* monoclinic ordered Mg0.5Zn1.5SnO4 [Pm]: MACE-MPA-0 (machine-learned potential) (remark: doubtful: the cell and its end members may not have kept one structure) enthalpy of mixing ΔH_mix from the Pbam end members Mg2SnO4 and Zn2SnO4 4.301 meV atom⁻¹
* orthorhombic MgZnSnO4 [Pmc21]: r2SCAN meta-GGA (remark: doubtful: it includes the strain energy of another functional's geometry) enthalpy of mixing ΔH_mix from the Pbam end members Mg2SnO4 and Zn2SnO4 9.762 meV atom⁻¹